{"formula": "In3BiSb2Te9", "sg": "Cm, No. 8", "xc": "r2SCAN+D3(BJ)", "formation energy from the elements [eV atom⁻¹]": -0.28}
{"formula": "ordered CdS0.6Se0.2Te0.2", "sg": "Imm2, No. 44", "xc": "mBEEF", "remark": "doubtful: it includes the strain energy of another functional's geometry", "formation energy from the elements [eV atom⁻¹]": -0.68}